Simulation summary

Q: What does LDA give for C5Ge3Si7Zr (space group Pm)?
A: The electronic DOS in a window of about ±0.4 eV centered on the Fermi energy is 0.128 states/eV per atom.

Experimentally, unstrained Fe (γ (fcc), Fm-3m) has an ordered moment of 0.7 μB (for Fe, approximate, metastable γ-Fe at low temperature).
Task: estimate the WC result for Fe (space group I4/mmm) (+3.38% shear strain between [110] and [001]).
Answer: electronic DOS in a window of about ±0.4 eV centered on the Fermi energy 1.300 states/eV per atom and maximum atom-resolved spin moment 1.538 μB